Calculated properties

## Rb₂CsSbCl₆ (R3)
r2SCAN+rVV10 results
ΔE_f: -1.82 eV atom⁻¹

## CuIr₂YB (P4/mmm)
r2SCAN meta-GGA results
ΔE_f: -0.58 eV atom⁻¹

## C15H13Cl3N4O3S (P-1)
r2SCAN+rVV10 results
ΔE_f: -0.20 eV atom⁻¹

## TiEuLiO₄ (Pbcm)
r2SCAN meta-GGA results
ΔE_f: -3.07 eV atom⁻¹